HSE06 ΔSCF on r2SCAN+rVV10 geometries run on silicon (100) surface in the 2×1 reconstruction with one chlorine atom bonded to each dimer atom, surface Si atom (bonded to Cl and 2 Si, and to N of the adsorbate; 1.5 Å below the adsorbate-free surface's top heavy atom) beside reacted NF3 (split into N (on Si) and 3 × F (on Si)), coverage 0.85 per nm² (remark: other products may be lower) finished: Si 2p3/2 binding energy (referenced to the vacuum level of the adsorbate-free surface, calibrated to one measured line) = 105.88 eV, Si 2p3/2 relative binding energy (substrate line set to zero) = 0.81 eV
HSE06 ΔSCF on r2SCAN+rVV10 geometries run on silanol-terminated SiO2 (α-cristobalite, (101) face) with 4.9 single ≡Si–OH sites per nm², Si atom (in C4H12NSi; bonded to N and 2 C, and to O of the surface) of the adsorbed product of the step O-H* + SiMe2(NMe2)2 → O-SiMe2(NMe2)* + HNMe2, coverage 0.61 per nm² (remark: its lab check passed, but had no case like this; the product may have lower forms) finished: Si 2p3/2 binding energy (referenced to the vacuum level of the adsorbate-free surface, calibrated to one measured line) = 107.07 eV, Si 2p3/2 relative binding energy (substrate line set to zero) = -1.62 eV